Calculated properties

AgAuSn8 in No. 21 (+2% biaxial strain in the (100) plane) was studied in DFT-PBEsol, where its average in-plane stress (tensile positive) equals 1.724 GPa.

TiV2MoO6 in R3 (-2.4% biaxial strain in the (11-20) plane) was studied in DFT-r2SCAN (remark: doubtful), where its average in-plane stress (tensile positive) equals -5.718 GPa.

Sr2TaNO3 in No. 63 (-2.4% biaxial strain in the (010) plane) was studied in DFT-PBEsol, where its average in-plane stress (tensile positive) equals -6.801 GPa.

beta-tellurium(VI) oxide (-3% biaxial strain in the (0001) plane) was studied in DFT-r2SCAN (remark: doubtful: two programs disagree under PBEsol), where its average in-plane stress (tensile positive) equals -5.347 GPa.

Sn4SSeTe2 in No. 160 (+3.6% biaxial strain in the (11-20) plane) was studied in optB88-vdW, where its average in-plane stress (tensile positive) equals 1.658 GPa.

Within DFT-r2SCAN, Y3Rh2Ag in P4/mmm (+0.75% biaxial strain in the (001) plane) is found to have an average in-plane stress (tensile positive) of 0.901 GPa.

Within DFT-HSE06, In4N2PSb in P3m1 (-3% biaxial strain in the (0001) plane, other dimensions held) is found to have an average in-plane stress (tensile positive) of -5.758 GPa.

Within mBEEF, Ga2Al2As3Sb in No. 5 (-3% biaxial strain in the (001) plane, other dimensions held) (remark: doubtful: the cell isn't fully relaxed) is found to have an average in-plane stress (tensile positive) of -5.427 GPa.

Within DFT-HSE06, Cu3Sn in No. 194 (-2% biaxial strain in the (0001) plane) is found to have an average in-plane stress (tensile positive) of -3.786 GPa.

AgCu8 in No. 139 (+2.4% biaxial strain in the (001) plane) was studied in DFT-r2SCAN, where its average in-plane stress (tensile positive) equals 1.735 GPa.

Within r²SCAN0+SOC, InGa3As2Sb2 in No. 160 (+3% biaxial strain in the (11-20) plane, other dimensions held) is found to have an average in-plane stress (tensile positive) of 4.201 GPa.

Within DFT-r2SCAN, BaAgGa3 in I4mm (+2.4% biaxial strain in the (001) plane) is found to have an average in-plane stress (tensile positive) of 1.723 GPa.

antifluorite lithia (+1.6% biaxial strain in the (110) plane) was studied in r²SCAN-L (remark: doubtful: the result may have an error that comes from the set-up or the analysis), where its average in-plane stress (tensile positive) equals 3.993 GPa.

In2Ga4NP4As in No. 1 (+1% biaxial strain in the (100) plane, other dimensions held) was studied in GFN1-xTB (tight binding), where its average in-plane stress (tensile positive) equals 1.564 GPa.

Within HISS, Ti3AuN in Pm-3m (+3% biaxial strain in the (001) plane) (remark: doubtful) is found to have an average in-plane stress (tensile positive) of 4.050 GPa.

Within DFT-r2SCAN, K2TaNbO6 in No. 44 (-1% biaxial strain in the (010) plane) (remark: doubtful: two programs disagree under PBEsol) is found to have an average in-plane stress (tensile positive) of -1.998 GPa.